Calculated properties

Pb substituting for Si (site 8 of 9) in Sn6GeSi9 (space group Cm) (1 in 27) was studied in r2SCAN, where its substitutional energy equals 0.26 eV.